## a-HfO2 with OH at 6.7 per nm², then chlorine-substituted (Cl for OH, 6.7 per nm²), recoil ejection of HfCl from the surface, outward-normal kick to the whole HfCl group incl. shared ligands, 3 Hf-O, 3 Hf-Cl and 1 Cl-Hf bonds to the surface, Hf 3.66 Å below the highest atom, 1.19 nm² cell, 0 K
PBEsol on r²SCAN geometries results
remark: not checked against measurements; a learned potential made the glass
ΔE for removal of neutral HfCl to infinity (all atoms frozen): 18.96 eV